Computed values

formula  case  functional  remark  result
AlMe3 adsorbed on fluorinated bixbyite In2O3(111), with 10.1 F per nm²  coverage 0.56 per nm², intact  r2SCAN+rVV10  not checked against measurements; partly dissociated, with a bond stretched by over 18%; one of several forms of this termination; counts from the monomer, though the vapour can be largely dimers; at best metastable, as a reacted form is lower in r2SCAN+rVV10  adsorption energy (negative if bound) -2.19 eV
F⁻-mediated splitting of Ge(OH)F2-OGe(OH)3 (GeO2 model cluster) at its Ge–O bond under aqueous conditions  3 additional explicit water molecules, 1 M etchant, associative mechanism  PBE0-D3(BJ)/SMD//B3LYP-D4  this method missed its lab check  Gibbs energy of the reactant complex relative to the separated reactants (25 °C) -2.7 kJ/mol; Gibbs energy of the first intermediate relative to the separated reactants (adduct, 25 °C) -36.1 kJ/mol; Gibbs energy of the second transition state relative to the separated reactants (Ge-O forms, 25 °C) -19.4 kJ/mol; Gibbs energy of the second intermediate relative to the separated reactants (adduct, 25 °C) -31.8 kJ/mol; Gibbs energy of the third transition state relative to the separated reactants (3 H transfers, 25 °C) -10.3 kJ/mol; Gibbs energy of the third intermediate relative to the separated reactants (adduct, 25 °C) -21.3 kJ/mol
amorphous InGaZnO4  O atom (neighbours Zn at 1.94 Å (which has 4 O), Zn at 1.95 Å (4 O), Zn at 2.06 Å (5 O), In at 2.51 Å (6 O); 3.32 Å from the defect) at an O vacancy (charge 0; the missing O was bonded to 2 In and 2 Zn; nearest metals In at 1.7 Å, Zn at 1.8 Å, In at 2.4 Å, Ga at 3.0 Å and Zn at 3.5 Å)  HSE06 ΔSCF on r2SCAN geometries  not checked against measurements; a learned potential made the glass; includes a lasting rearrangement of the glass  core-level O 1s binding-energy shift (relative to its element's mean in the defect-free film) -0.78 eV
gas-phase reaction LaEt3 → LaEt2 + Et  -  r2SCAN-D4//PBE0-D3(BJ)  not checked against measurements  bond dissociation enthalpy at 298 K 241.6 kJ/mol
polar orthorhombic (Pca21) ZrO2 with Y on 6.25% of the cation sites, Ce on 3.12% of the cation sites and compensating vacancies on 1.56% of the O sites  stress-free, one quasi-random Zr29Y2CeO63 cell, uniform polarization reversal through the tetragonal structure  r2SCAN  not checked against measurements  switching barrier 31.6 meV per formula unit; energy of the reversed state relative to the start, with the dopants left in place 22.5 meV per formula unit; spontaneous polarization (half the charge switched along c) 43.8 μC/cm²
AlN(10-10), with one F on each top Al and one H on each top N, after adsorbing 2.2 HF per nm²  0.93 nm^2 surface supercell  r2SCAN+rVV10  a rebuilt layer, which a real surface needn't reach; from a provisional projection  mean F-Al ICOHP (added F bonded to 2 Al) -5.19 eV; mean F-Al bond order ICOBI (added F bonded to 2 Al) 0.39
amorphous In-Ga-Zn oxide (In:Ga:Zn = 3:2:1)  O atom (neighbours Zn at 2.03 Å (which has 4 O), In at 2.19 Å (4 O), In at 2.21 Å (5 O), In at 2.23 Å (5 O); 3.51 Å from the defect) at an O vacancy (charge +1; the missing O was bonded to 3 In; nearest metals In at 2.1 Å, In at 2.2 Å, In at 2.3 Å, Ga at 3.0 Å and Ga at 3.4 Å)  LAK on r2SCAN geometries  a learned potential made the glass; it may ionize in a larger cell; this form is never the stable one in HSE06  net s spin on the atom (in its PAW sphere) 0.006 electrons; net p spin on the atom (in its PAW sphere) 0.039 electrons
Al single atom + V_S(top) + V_S(bottom), same column, in free-standing 1H-MoS2 monolayer  at the relaxed adatom position  r2SCAN+rVV10  -  Bader charge of Al 0.83 e; Hirshfeld moment of Al 0.86 μB; net spin moment 3 μB; shortest Al-Mo distance 2.72 Å